Simulation summary

RPBE//rev-vdW-DF2 predicts that H2O2(ad) → 2 OH(ad) on Rh(111) (CO precoverage: 9.9 nm⁻²) (1.01 nm² cell) (remark: any barrier to entering the layer is left out) has an ETS − E(gas-phase reactant) of 0.66 eV.
r2SCAN+rVV10//rev-vdW-DF2 predicts that decomposition of adsorbed SiH(CH3)3 to adsorbed SiH(CH3)2 and adsorbed CH3 on Ru(0001) with 9.8 preadsorbed O atoms per nm² (1.02 nm² cell) (remark: the same calculation in rev-vdW-DF2 missed its lab check on clean surfaces' barriers; the barrier may be too high, as the path starts above the reactants' lowest state; the layer rearranges into a higher form than its reference, and a lower one may exist; any barrier to entering the layer is left out; DFT didn't follow the whole path) has an ETS − E(gas-phase reactant) of -0.12 eV.
optB88-vdW//rev-vdW-DF2 gives the surface reaction SiH4_ads → SiH3_ads + H_ads on Mo(321) with 10.8 × 10¹⁴ cm⁻² of preadsorbed F (1.11 nm² cell) (remark: the same calculation in rev-vdW-DF2 missed its lab check on clean surfaces' barriers; the saddle has no imaginary mode on a rigid slab; the layer rearranges into a higher form than its reference, and a lower one may exist) an ETS − E(gas-phase reactant) of -0.40 eV.
optB88-vdW//rev-vdW-DF2 gives scission of Ti(CH3)Cl3* into TiCl3* and CH3* on Si-terminated TiSi2 (111) in the C54 structure, precovered with 10.3 Cl atoms per nm² (1.36 nm² cell) (remark: the same calculation in rev-vdW-DF2 missed its lab check on clean surfaces' barriers; the layer has a lower arrangement that the search missed; the surface itself rearranges; counts from the reactant's rearranged layer; may include a further rebuilding of the surface) an ETS − E(gas-phase reactant) of 0.53 eV.
rev-vdW-DF2 gives the reaction Si2H6* → 2 SiH3* on Ir(111) precovered with 2.5 Me-amd per nm² (1.61 nm² cell, Me-amd: N,N'-dimethylacetamidinate) (remark: this method missed its lab check on clean surfaces' barriers; the path may rise further; any barrier to entering the layer is left out; only an estimate, as no saddle converged) an ETS − E(gas-phase reactant) of 0.12 eV.